[ωB97M-V//r²SCAN+rVV10] β-PbF2 (111) surface, reaction Pb(Me2amd)* + F* → Pb vacancy + PbF(Me2amd)(g) (Me2amd = N,N'-dimethylacetamidinate) at a top Pb atom (originally bonded to 7 F), simulation cell with a 1.35 nm² cross-section parallel to the surface (remark: not checked against measurements; may include a rearrangement of the surface; the vacancy's form may be peculiar to r2SCAN+rVV10): energy cost of releasing the etch product from the surface into the gas phase = 2.25 eV